Computed values

r2SCAN+rVV10 run on Ba₂RhAs (space group P2₁/m, #11) finished: B_0 = 43 GPa
r2SCAN meta-GGA run on KTP-type thallium titanyl phosphate finished: B_0 = 90 GPa
r2SCAN meta-GGA run on Ta₃Mo₃B₄ (space group Amm2, #38) finished: B_0 = 298 GPa
r2SCAN meta-GGA run on Ca3Ni3Cu (space group Cmcm) finished: B_0 = 63 GPa
r2SCAN meta-GGA run on La₄Pt₃Au₅ (space group Pm, #6) finished: B_0 = 97 GPa
r2SCAN meta-GGA run on Y₄Rh₉Ge₅ (space group R-3m, #166) finished: B_0 = 166 GPa
r2SCAN meta-GGA run on Mg3Pt4Ga (space group I4/mmm) finished: B_0 = 153 GPa
r2SCAN+rVV10 run on AuScTe₂ (space group P2₁/c, #14) finished: B_0 = 26 GPa